{"compound": "Sc5Sb2P2Se", "space_group": "C2/m", "method": "MS0", "remark": "doubtful: it includes the strain energy of another functional's geometry", "ΔE_mix vs. I4/m Sc₅Sb₄Se and I4/m Sc₅P₄Se [meV per atom]": 48.79}